Formula	Case	Theory	Remark	Result
3-atom Ag cluster on the hydroxylated α-Al2O3(0001) surface (bridging OH density 15.3 nm⁻²)	best structure from the search, no reaction with the substrate	rev-vdW-DF2	the same calculation in r2SCAN+rVV10 missed its lab check	energy gain per atom on clustering of isolated adatoms (positive if clustering is favorable) 0.81 eV; adatom detachment energy (one atom, final state an isolated adatom) 0.73 eV; formation energy per metal atom (reference: bulk metal) 1.48 eV; average binding energy per atom of the supported cluster, free-atom reference (positive = bound) 1.29 eV
a 6-atom Ir cluster on Si(111), with one CH3 on each top Si atom	lowest form found, unreacted with the surface	HSE06+D3(BJ)//r2SCAN+rVV10	the same calculation in r2SCAN+rVV10 missed its lab check; may include a change of the surface itself; an atom lies within the surface; includes the cost of raising sunken adatoms to the surface; a larger cell may hold a lower, longer shape; rests on an intact structure that is metastable against reacting with the surface	energy gain per atom on clustering of isolated adatoms (positive if clustering is favorable) 0.19 eV
6-atom Mo cluster on the Ru(0001) surface	best structure from the search, no reaction with the substrate	r2SCAN+rVV10	this method missed its lab check	energy gain per atom on clustering of isolated adatoms (positive if clustering is favorable) 0.09 eV; adatom detachment energy (one atom, final state an isolated adatom) 0.27 eV; formation energy per metal atom (reference: bulk metal) 0.85 eV; average binding energy per atom of the supported cluster, free-atom reference (positive = bound) 5.14 eV; dissociation energy into adsorbed 4-atom and 2-atom clusters 0.77 eV; dissociation energy into adsorbed 3-atom and 3-atom clusters 0.64 eV
3-atom rhenium nucleus on the graphene surface	best structure from the search, no reaction with the substrate	PBEsol	the same calculation in r2SCAN+rVV10 missed its lab check	energy gain per atom on clustering of isolated adatoms (positive if clustering is favorable) 3.94 eV; adatom detachment energy (one atom, final state an isolated adatom) 5.28 eV; formation energy per metal atom (reference: bulk metal) 4.76 eV; average binding energy per atom of the supported cluster, free-atom reference (positive = bound) 4.02 eV
monolayer MoS2 with an adsorbed Fe_6 cluster	best structure from the search, no reaction with the substrate	PBEsol	the same calculation in r2SCAN+rVV10 missed its lab check	energy gain per atom on clustering of isolated adatoms (positive if clustering is favorable) 0.90 eV; formation energy per metal atom (reference: bulk metal) 1.89 eV; average binding energy per atom of the supported cluster, free-atom reference (positive = bound) 3.77 eV
a 6-atom Ni cluster on TiN(111), with a full layer of NH in the places of the next N	lowest form found, unreacted with the surface	RPBE	the same calculation in r2SCAN+rVV10 missed its lab check; a larger cell may hold a lower, longer shape; rests on an intact structure that is metastable against reacting with the surface; an idealized termination	energy gain per atom on clustering of isolated adatoms (positive if clustering is favorable) 0.10 eV; adatom detachment energy (one atom, final state an isolated adatom) 0.20 eV; formation energy per metal atom (reference: bulk metal) 1.72 eV; average binding energy per atom of the supported cluster, free-atom reference (positive = bound) 2.42 eV; dissociation energy into adsorbed 4-atom and 2-atom clusters 0.18 eV; dissociation energy into adsorbed 3-atom and 3-atom clusters -1.95 eV
Ta cluster with 3 atoms on θ-TaN(0001), the next N sites being fully occupied by NH	lowest-energy configuration found, surface reaction allowed	RPBE	the same calculation in r2SCAN+rVV10 missed its lab check; it reacts with the surface, and a lower structure may well be missing; an idealized termination	energy gain per atom on clustering of isolated adatoms (positive if clustering is favorable) -0.34 eV; formation energy per metal atom (reference: bulk metal) 0.07 eV; average binding energy per atom of the supported cluster, free-atom reference (positive = bound) 7.41 eV
Ru3 adsorbed on the α-cristobalite SiO2(101) surface with 4.9 Si-H groups per nm²	lowest-energy configuration found, surface reaction allowed	r2SCAN+rVV10	this method missed its lab check; it reacts with the surface, and a lower structure may well be missing	energy gain per atom on clustering of isolated adatoms (positive if clustering is favorable) 1.62 eV; formation energy per metal atom (reference: bulk metal) 2.92 eV; average binding energy per atom of the supported cluster, free-atom reference (positive = bound) 3.76 eV
6-atom Au cluster on the Mo(110) surface	best structure from the search, no reaction with the substrate	PBEsol	the same calculation in r2SCAN+rVV10 missed its lab check	energy gain per atom on clustering of isolated adatoms (positive if clustering is favorable) 0.13 eV; adatom detachment energy (one atom, final state an isolated adatom) 0.23 eV; formation energy per metal atom (reference: bulk metal) -0.47 eV; average binding energy per atom of the supported cluster, free-atom reference (positive = bound) 4.21 eV; dissociation energy into adsorbed 3-atom and 3-atom clusters 0.32 eV
titanium cluster (n = 3) on a bare TaC(100) substrate	best structure from the search, no reaction with the substrate	PBEsol	the same calculation in r2SCAN+rVV10 missed its lab check	energy gain per atom on clustering of isolated adatoms (positive if clustering is favorable) 0.71 eV; adatom detachment energy (one atom, final state an isolated adatom) 1.00 eV; formation energy per metal atom (reference: bulk metal) 0.79 eV; average binding energy per atom of the supported cluster, free-atom reference (positive = bound) 5.03 eV
2-atom Ru cluster on the Cu(100) surface	best structure from the search, no reaction with the substrate	PBEsol	the same calculation in r2SCAN+rVV10 missed its lab check	energy gain per atom on clustering of isolated adatoms (positive if clustering is favorable) 0.81 eV; adatom detachment energy (one atom, final state an isolated adatom) 1.61 eV; formation energy per metal atom (reference: bulk metal) 2.44 eV; average binding energy per atom of the supported cluster, free-atom reference (positive = bound) 5.33 eV
a 6-atom Ir cluster on monolayer 1T-PtSe2	lowest form found, unreacted with the surface	HSE06+D3(BJ)//r2SCAN+rVV10	the same calculation in r2SCAN+rVV10 missed its lab check; rests on an intact structure that is metastable against reacting with the surface; the program warned about an electronic state	energy gain per atom on clustering of isolated adatoms (positive if clustering is favorable) 1.96 eV; average binding energy per atom of the supported cluster, free-atom reference (positive = bound) 4.52 eV; dissociation energy into adsorbed 4-atom and 2-atom clusters 3.45 eV